Simulation summary

Task: estimate the PBEsol result for rhombohedral ordered In0.8Ga0.2As0.2Sb0.8 (space group #166) (pressure: 1 GPa).
Answer: mean atomic volume 25 A^3/atom

Q: What does vdW-DF-cx give for 1T-PtSe2 (space group P-3m1) (at 2 GPa)?
A: The lowest optical-branch frequency at the BZ center (negative for an imaginary mode) is 172.4 cm^-1.

Q: What does PW91 give for tetragonal manganese aluminum lead germanide (Mn2Al2PbGe) (space group #99)?
A: The average DOS within approximately ±0.2 eV of the Fermi level is 0.592 states/eV per atom, the spin polarization ratio near the Fermi energy is -65.53 % and the largest on-site spin moment is 1.677 μ_B.

Task: estimate the PBEsol result for hexagonal titanium aluminide (space group #187) (remark: without LO-TO splitting).
Answer: highest Γ-point phonon frequency 343 cm^-1

Task: estimate the LDA result for tetragonal ordered Mg0.5Zn0.5S (space group #115).
Answer: static dielectric constant κ 8

Task: estimate the MACE-MPA-0 (machine-learned potential) result for trigonal Ge2SbGaTe5 (space group #156) (P3m1-type order, 30% pairs of dissimilar atoms) (remark: doubtful: it includes the strain energy of another functional's geometry).
Answer: heat of formation -0.1 eV/atom

Q: What does PW91 give for tetragonal intermetallic Pd4FePt3 (space group #139)?
A: The magnetization M is 0.6 Bohr magnetons per atom.

Task: estimate the r²SCAN result for Ti3C2Sn MAX phase.
Answer: mean atomic volume 13 A^3/atom

Q: What does PBE give for NiAg (space group R-3m) (+3% biaxial strain in the (11-20) plane, other dimensions held)?
A: The N(EF) is 1.096 states/eV per atom, the mean magnitude of the group velocity on the Fermi surface is 3.103 10⁵ m/s, the strain energy is 21.56 meV atom⁻¹ and the mean in-plane normal stress in the tension-positive convention is 7.561 GPa.

Q: What does PBE give for Mn3Al9Si (space group P63/mmc)?
A: The mean atomic volume is 14 A^3/atom.

Task: estimate the PBEsol result for orthorhombic BaFe2P2I2 (space group #71) (under uniaxial strain of -0.5% in the [100] direction).
Answer: mean atomic volume 26 A^3/atom

Q: What does PBE give for KSn3P3 (space group Pnma) (-1.2% uniaxial strain along [010])?
A: The electron effective mass is 0.34 m_0.

Task: estimate the r²SCAN result for tetragonal ScAgOS (space group #119).
Answer: direction-averaged hole mass mh (harmonic mean) 0.608 m_0

Task: estimate the MACE-MPA-0 (machine-learned potential) result for monoclinic ordered Pb3Mg0.5Zn0.5Se4 (space group #10).
Answer: mean atomic volume 27 A^3/atom

Q: What does MACE-MPA-0 (machine-learned potential) give for hexagonal intermetallic CoCu (space group #187)?
A: The heat of formation is 0.1 eV/atom.

Q: What does r²SCAN give for Ti2V2CN (space group C2/m) (-0.5% biaxial strain in the (001) plane)?
A: The average DOS within approximately ±0.4 eV of the Fermi level is 0.592 states/eV per atom, the strain energy is 0.934 meV atom⁻¹ and the mean in-plane normal stress in the tension-positive convention is -2.443 GPa.